Computed values

formula, symmetry, method, result
CaLaAsS, R3m, r2SCAN+rVV10 and r2SCAN, largest shear thickness coupling k2 0.1 %; largest clamped film e31f 0.16 C/m²; largest harvesting figure 0.16 GPa
trigonal Bi4Mg5Sr, No. 164, r2SCAN+rVV10, vibrational free energy (50 K) 23 meV/atom; vibrational free energy (100 K) 17 meV/atom; vibrational free energy (200 K) -9 meV/atom; vibrational free energy (298 K) -47 meV/atom; vibrational free energy (600 K) -205 meV/atom; vibrational free energy (1000 K) -475 meV/atom